Compound & Symmetry & System & Functional & Remark & Result \\
\hline
CuAl$_2$ (copper dialuminide) & I4/mcm & random distribution of Sn on the Al sublattice, 37% of Al sites, equivalent to 24.8 per 100 total lattice sites & r2SCAN on PBEsol geometries & - & density of states at the Fermi level 0.26 states/(eV atom) \\
ruthenium silicide (Ru$_2$Si) & Pnma & freestanding 0.8 nm (010) film, 4-layer slab & r2SCAN & - & density of states at the Fermi level 0.487 states/(eV atom) \\
W (tungsten) & Im-3m & random distribution of Cu on the W sublattice, defect-to-lattice-site ratio 6.0:100 & PBEsol & - & density of states at the Fermi level 0.48 states/(eV atom) \\
Al$_2$La intermetallic & Fd-3m & vacancies created by randomly removing Al atoms, 9% of Al sites, equivalent to 5.9 per 100 total lattice sites & PBEsol & - & density of states at the Fermi level 0.57 states/(eV atom) \\
Mo3Al & Pm-3n & randomly placed interstitial O atoms, 3.1 per 100 lattice sites & LDA on PBEsol geometries & - & density of states at the Fermi level 0.47 states/(eV atom) \\
NiAl (nickel monoaluminide) & Pm-3m & random distribution of Cu on the Ni sublattice, 24% of Ni sites, equivalent to 11.8 per 100 total lattice sites & LDA on PBEsol geometries & - & density of states at the Fermi level 0.30 states/(eV atom) \\
Ni$_3$Al (trinickel aluminide) & Pm-3m & chemical (antisite) disorder, long-range order parameter S = 0.90 (S = 1 fully ordered, S = 0 fully random), ferromagnetic starting moments & LDA on PBEsol geometries & any ferromagnetism of this host is weak, and may not be real & density of states at the Fermi level 1.1 states/(eV atom); energy above the perfect crystal 0.022 eV/atom \\
NbP & I41md & free-standing 0.66 nm thick (112) film, 6 atomic layers, unlike faces with the top one Nb-terminated, with 3.4 H atoms/nm² adsorbed in an ordered layer on the top face & RPBE on rescaled r2SCAN geometries & - & density of states at the Fermi level (per atom of the conductor) 0.677 states/(eV atom) \\